Simulation summary

HSE06 on r²SCAN geometries run on cubic BN (F-43m) with C on 6.25% of the N sites (5.3×10²¹ cm⁻³), periodic array of neutral dopants, at the undoped r2SCAN lattice, no spin-orbit coupling (remark: not checked against measurements) finished: cell volume times rms matrix element of the dopant potential between valence states separated by 1.23 Å⁻¹ and lying 0.47 eV from the band edge = 91 eV Å³
TASK on r²SCAN geometries run on AlP (F-43m) with 6.25% of the Al atoms replaced by Mg (1.5×10²¹ cm⁻³), periodically repeated neutral dopants, lattice constants fixed at the undoped r2SCAN values, no SOC (remark: not checked against measurements) finished: cell volume times rms matrix element of the dopant potential between valence states separated by 0.81 Å⁻¹ and lying 0.16 eV from the band edge = 71 eV Å³
r²SCAN run on crystalline GaAlAs2 (P-4m2) with 6.8×10²⁰ cm⁻³ of Cd impurities at 6.25% Al-site occupancy, chemically ordered alloy, periodic neutral impurities, r2SCAN lattice of the undoped host, spin-orbit coupling neglected (remark: not checked against measurements) finished: cell volume times rms matrix element of the dopant potential between valence states separated by 0.55 Å⁻¹ and lying 0.21 eV from the band edge = 4 eV Å³
r²SCAN run on crystalline InAlP2 (P-4m2) with 3.4×10²⁰ cm⁻³ of Mg impurities at 3.12% Al-site occupancy, chemically ordered alloy, periodic neutral impurities, r2SCAN lattice of the undoped host, spin-orbit coupling neglected (remark: not checked against measurements) finished: cell volume times rms matrix element of the dopant potential between valence states separated by 0.48 Å⁻¹ and lying 0.17 eV from the band edge = 100 eV Å³
HSE06 on r²SCAN geometries run on Be-doped Ge (Fd-3m, 3.12 at.% substitutional Be, 1.4×10²¹ cm⁻³), periodic charge-neutral doping, pristine r2SCAN lattice constants, SOC not included, using the L-valley conduction band edge (remark: not checked against measurements) finished: cell volume times rms matrix element of the dopant potential between valence states separated by 0.78 Å⁻¹ and lying 0.40 eV from the band edge = 88 eV Å³